Calculated properties

formula, system, method, remark, Bader charge of the attacked Si [e], Bader charge of the leaving N [e], Bader charge of the molecule's O [e], Bader charge of the transferred H [e]
"amorphous Si36N22C28H54 (SiCN:H, [H] = 39 at.%)", "reaction Si-N + CH3OH → Si-OCH3 + H-N of one molecule with one Si-N bond, at one 1.77 Å bond picked as typical, with the attacked Si bonded to 1 N and 3 C, and the leaving N to 3 Si at angles of 113° and 119° to the bond, at the transition state", r2SCAN+rVV10, the glass is a bond-switching model, 2.78, -2.16, -1.29, 0.57